Computed values

DFT-LDA run on SnGeS2 (space group P4mm) finished: V/N = 21.5 Å3/atom
DFT-LDA run on Al₂Ga₂P₃As (space group Pm) finished: hole conductivity effective mass (directional harmonic mean) = 0.296 mₑ
rSCAN run on HgZn7SeTe7 (space group Pm) finished: computed minimum vertical band gap = 0.982 eV
r2SCAN meta-GGA run on Ta₃Ti₂V₂C₇ (space group R3̄m), +1.5% (112̄0) biaxial strain finished: density of states within about 0.4 eV of the Fermi energy = 0.345 states/eV per atom
SevenNet-0 (machine-learned potential) run on ordered Hf₀.₅Zr₀.₅N (space group P3̄m1) finished: bulk modulus B = 260 GPa
SevenNet-l3i5 (machine-learned potential) run on Sr₃NiFe₂O₆ (space group P4/mmm) (remark: without LO-TO splitting) finished: highest optical phonon frequency at Γ = 406 cm⁻¹
DFT (PBE) run on Sr₂RuSnO₆ (space group C2/m), +2% (100) biaxial strain finished: maximum first-shell O–neighbour separation r_max = 2.136 Å, (100) out-of-plane strain = -1.387 %
r2SCAN meta-GGA run on CoMn3Te4 (space group C2/m) finished: computed bandgap = 0.00 eV